HfZrO4 (space group Pc), W on Hf's site next to a vacancy of O, polar orthorhombic phase, Hf and Zr in alternate (001) planes, charge +3, spin 1/2, on the O site with 2 Hf and 2 Zr at a mean 2.19 Å, about C1 symmetry, nucleus: Zr with 7 O at 2.03 to 2.32 Å, 3.4 Å from the atom with the most spin | PBEsol on HSE06 geometries (remark: hardly checked against measurements for such a metal; the isotropic part is numerically unsure by about 3 MHz; the isotropic part lacks core polarization) | ⁹¹Zr Fermi contact term A_iso -29.4 MHz
monoclinic ZrO₂ (space group P2₁/c), complex formed by a silicon dopant on a zirconium site and a chlorine dopant on an oxygen site (Si_{Zr}–Cl_{O}), charge 0, spin 1/2, on the O site with 3 Zr at a mean 2.09 Å, about C1 symmetry, nucleus: Zr with 7 O at 2.05 to 2.31 Å, 3.3 Å from the atom with the most spin | PBEsol on HSE06 geometries (remark: hardly checked against measurements for such a metal; this charge is never the stable one; much of the isotropic part may be the PAW potential's error; the isotropic part is numerically unsure by about 3 MHz; the orbital term is left out, and may be large; the isotropic part lacks core polarization) | ⁹¹Zr Fermi contact term A_iso 8.56 MHz